First-principles data

At the r2SCAN level, BaYZn2 (P4/mmm) shows an interband contribution to ε_2 at 3 eV of 7.1 and an interband contribution to ε_2 at 5 eV of 3.9.
According to r2SCAN, Y2ScAu3 (P4/mmm) has an interband contribution to ε_2 at 3 eV of 7.8 and an interband contribution to ε_2 at 5 eV of 6.8.
According to r2SCAN, Dy3Pd2Ga9 (Immm) has an interband contribution to ε_2 at 3 eV of 18 and an interband contribution to ε_2 at 5 eV of 8.3.
At the r2SCAN level, LaCuSn (P6_3/mmc) shows an interband contribution to ε_2 at 0.5 eV of 5.6, an interband contribution to ε_2 at 0.75 eV of 13, an interband contribution to ε_2 at 1 eV of 44, an interband contribution to ε_2 at 1.25 eV of 31, an interband contribution to ε_2 at 1.5 eV of 25 and an interband contribution to ε_2 at 2 eV of 13.
According to r2SCAN, TiZn3 (P63/mmc) has an interband contribution to ε_2 at 3 eV of 9.7 and an interband contribution to ε_2 at 5 eV of 23.
At the r2SCAN level, Y2Ni3Si2 (C2/m) shows an interband contribution to ε_2 at 3 eV of 11 and an interband contribution to ε_2 at 5 eV of 7.0.
At the r2SCAN level, Cr2C (P-31m) shows an interband contribution to ε_2 at 3 eV of 19 and an interband contribution to ε_2 at 5 eV of 10.
According to r2SCAN, TaWMo (P3m1) has an interband contribution to ε_2 at 0.5 eV of 60, an interband contribution to ε_2 at 0.75 eV of 40, an interband contribution to ε_2 at 1 eV of 36, an interband contribution to ε_2 at 1.25 eV of 34, an interband contribution to ε_2 at 1.5 eV of 30 and an interband contribution to ε_2 at 2 eV of 24.